{"compound": "ZnTe", "space_group": "F-43m", "method": "HSE12s", "computed band gap [eV]": 2.36, "expt.": "band gap 2.26 eV (bulk)"}